Formula & Symmetry & Case & Functional & Remark & Work function [eV] \\
\hline
La2Fe3 & P-3m1 & (10-10) surface, 10.5 Å film & HSE06 & doubtful & 3.00 \\
Au3Rh2Zn4 & P-3m1 & (10-10) surface, d_slab = 3.7 Å & r²SCAN+D3(BJ)+SOC & - & 4.65 \\
CaZn3Ga & I4mm & (100) surface, 6.3 Å film & HISS & - & 3.85 \\
Mn2SSe2 & R-3m & two-dimensional crystal, 1-layer slab & HSE06 & - & 5.91 \\
LaP2Sc & R-3m & (11-20) surface, d_slab = 11.9 Å & WC & - & 3.63 \\
CGe4Si5 & Cm & (0 1 0) surface, d_slab = 5.6 Å & LDA & doubtful & 4.96 \\
SeTi2 & C2/m & (1 0 0) surface, d_slab = 20.6 Å & HSE06 & - & 4.22 \\
NbRh3 & Pm-3m & (3 1 1) surface, d_slab = 3.5 Å & GGA-PBEsol & - & 4.50 \\
Ni3Sr2 & P-3m1 & (10-10) surface, d_slab = 3.5 Å & HSE03 & doubtful & 3.08 \\
CuRhTi & I4mm & (1 1 0) surface, d_slab = 8.9 Å & GGA-PBEsol & - & 4.58 \\
eta-AuSn4 & Ccce & (0 1 0) surface, d_slab = 5.9 Å & HSEsol & - & 3.83 \\
HfN2TiZr2 & Amm2 & (0 1 0) surface, d_slab = 15.2 Å & r²SCAN & - & 3.31 \\
SrCuGe & I41md & (110) surface, 12.1 Å film & optB88-vdW & - & 3.54 \\
Al5Co2NiRu2 & - & thin film exposing the (11-20) face, film thickness ~8 Å, plane indexed on the ordered lattice, Cu replacing the outermost Al atoms & r²SCAN & doubtful & 4.75 \\
Fe2Zr3Si4 & C2/m & (010) surface, 3.9 Å film & LDA & doubtful & 3.65 \\
HfSeTe & Cm & two-dimensional crystal, 1-layer slab & rVV10 & - & 4.89 \\